DFT results

formula & case & theory & remark & incremental reaction energy per molecule from 4 to 4.7 molecules per nm² [eV] & incremental reaction energy per molecule from 4.7 to 5.4 molecules per nm² [eV] & incremental reaction energy per molecule from 5.4 to 6.1 molecules per nm² [eV] \\
\hline
bare Cu(111) & inhibitor layer of butyltrihydroxysilane (bound by Si(nBu)(OH)3 → SiC4H11O3* + ½ H2), 1.48 nm² cell & optB88-vdW//r2SCAN+rVV10 & r2SCAN+rVV10 missed its lab check on layers' densities and losses & -1.54 & -1.02 & 3.01 \\